DFT results

Ca$_{3}$Zn$_{2}$Si$_{4}$ (C2/m) / r2SCAN / Zn–Si nearest-neighbor distance: 2.36 Å / Ca–Si nearest-neighbor distance: 3.15 Å / Ca–Zn nearest-neighbor distance: 3.15 Å
Hf4FeZn3 (P4/mmm) / r2SCAN / Hf–Fe nearest-neighbor distance: 2.75 Å / Hf–Zn nearest-neighbor distance: 2.84 Å
Tl$_{2}$PbPaBr$_{8}$ (P2/m) / r2SCAN+rVV10 / Pa–Br nearest-neighbor distance: 2.76 Å / Pb–Br nearest-neighbor distance: 2.95 Å / Tl–Br nearest-neighbor distance: 3.12 Å
Ca$_{2}$NbN$_{3}$ (Cmce) / r2SCAN / Nb–N nearest-neighbor distance: 1.89 Å / Ca–N nearest-neighbor distance: 2.37 Å
Sc6P2N (P21/c) / r2SCAN / Sc–N nearest-neighbor distance: 2.22 Å / Sc–P nearest-neighbor distance: 2.63 Å
LiO$_{2}$ (lithium superoxide) (Pbca) / r2SCAN / nearest-neighbour O–O distance: 1.33 Å / Li–O nearest-neighbor distance: 1.98 Å
Tl$_{2}$CuMnCl$_{6}$ (I4/m) / r2SCAN+U / Cu–Cl nearest-neighbor distance: 2.31 Å / Mn–Cl nearest-neighbor distance: 2.43 Å / Tl–Cl nearest-neighbor distance: 3.33 Å
KNa$_{7}$Pb$_{2}$O$_{7}$ (P2$_{1}$/c) / r2SCAN / Pb–O nearest-neighbor distance: 2.08 Å / Na–O nearest-neighbor distance: 2.26 Å / K–O nearest-neighbor distance: 2.67 Å